AM05 predicts that W₂Rh₄CuNi in No. 129 (2 + 2 superlattice) has an electronic density of states near the Fermi level (within about 0.4 eV) of 0.734 states/eV per atom.
r²SCAN gives AgAuCu₂Co₂Sn₂ in No. 47 (1 + 1 superlattice) an electronic density of states near the Fermi level (within about 0.4 eV) of 0.621 states/eV per atom.
rev-vdW-DF2 predicts that SnTeSe in No. 156 (1 + 1 superlattice) has an electronic density of states near the Fermi level (within about 0.4 eV) of 0.549 states/eV per atom.
HSEsol gives OsRuN₄ in No. 10 (1 + 1 superlattice) an electronic density of states near the Fermi level (within about 0.4 eV) of 0.184 states/eV per atom.
LDA gives Mn₄Co₂SnSi in No. 115 (1 + 1 superlattice) an electronic density of states near the Fermi level (within about 0.4 eV) of 0.932 states/eV per atom, a spin polarization near the Fermi level of 35.31 % and a largest local spin magnetic moment μ_spin of 2.816 Bohr magnetons.
optB88-vdW predicts that TiIr in No. 123 has an electronic density of states near the Fermi level (within about 0.4 eV) of 0.966 states/eV per atom.
MS-PBEl predicts that Mg₂YLuAu₄Zn₄ in No. 10 (1 + 1 superlattice) has an electronic density of states near the Fermi level (within about 0.4 eV) of 0.413 states/eV per atom.
r²SCAN gives NbVFe in No. 59 (2 + 2 superlattice) an electronic density of states near the Fermi level (within about 0.4 eV) of 0.739 states/eV per atom, a Voigt–Reuss–Hill shear modulus of 81.09 GPa, a VRH Young's modulus of 216.4 GPa, a Poisson's ratio from the Hill-averaged bulk and shear moduli of 0.334, a longitudinal sound velocity v_l (polycrystalline) of 6.357 km s⁻¹ and a transverse sound velocity v_t of the polycrystalline aggregate of 3.174 km s⁻¹.
r²SCAN gives In₄TeS in No. 38 an electronic density of states near the Fermi level (within about 0.4 eV) of 0.305 states/eV per atom.
HSE gives TiNbC in P-3m1 (4 + 4 superlattice) an electronic density of states near the Fermi level (within about 0.4 eV) of 0.472 states/eV per atom.
LDA gives AlB₂ in No. 191 an electronic density of states near the Fermi level (within about 0.4 eV) of 0.126 states/eV per atom.
HSE gives Mn₂CoRhZn₄ in No. 123 (2 + 2 superlattice) an electronic density of states near the Fermi level (within about 0.4 eV) of 0.282 states/eV per atom, a spin polarization near the Fermi level of -30.27 % and a largest local spin magnetic moment μ_spin of 4.235 Bohr magnetons.
PBEsol+SOC predicts that TiAu₂ in No. 191 has an electronic density of states near the Fermi level (within about 0.4 eV) of 0.706 states/eV per atom.
WC predicts that ZrTiTe2 in P-6m2 (1 + 1 superlattice) has an electronic density of states near the Fermi level (within about 0.4 eV) of 0.389 states/eV per atom.
GGA-PBEsol gives Zr4Mn3Rh in P4/mmm an electronic density of states near the Fermi level (within about 0.4 eV) of 0.950 states/eV per atom, a spin polarization near the Fermi level of -32.49 % and a largest local spin magnetic moment μ_spin of 1.008 Bohr magnetons.
BEEF-vdW gives 1T-ZrTe2 in P-3m1 an electronic density of states near the Fermi level (within about 0.4 eV) of 0.337 states/eV per atom.
LDA predicts that CdHgSe₂ in No. 166 has an electronic density of states near the Fermi level (within about 0.4 eV) of 0.423 states/eV per atom.
GGA-PBEsol predicts that L12 Pt₃Pb has an electronic density of states near the Fermi level (within about 0.4 eV) of 0.344 states/eV per atom.
GGA-PBEsol gives Y3PSbAs in P4/mmm (1 + 1 superlattice) (remark: doubtful: the k-mesh, or the interpolation on it, may be too coarse) an electronic density of states near the Fermi level (within about 0.4 eV) of 0.130 states/eV per atom.
r²SCAN predicts that HfZrIn6 in P4/nmm (2 + 2 superlattice) has an electronic density of states near the Fermi level (within about 0.4 eV) of 0.291 states/eV per atom.
r²SCAN predicts that BaSrMg2Co2Ga4 in P4/mmm (2 + 2 superlattice) has an electronic density of states near the Fermi level (within about 0.4 eV) of 0.534 states/eV per atom.
GGA-PBEsol gives Hg2BiSbAs2 in Pm (1 + 1 superlattice) an electronic density of states near the Fermi level (within about 0.4 eV) of 0.317 states/eV per atom.
AM05 gives MoSi2-type Au₂Al in No. 139 an electronic density of states near the Fermi level (within about 0.4 eV) of 0.234 states/eV per atom.
HSE predicts that WB₂ in No. 166 has an electronic density of states near the Fermi level (within about 0.4 eV) of 0.234 states/eV per atom.